crystal	space group	case	theory	VBM depth below vacuum [eV]
Ba4GeBr4	C2/m	(110) surface, 13.5 Å film	rev-vdW-DF2	3.10
In2TiO3	Pnma	(100) surface, 12.0 Å film	HSE06 hybrid DFT	4.76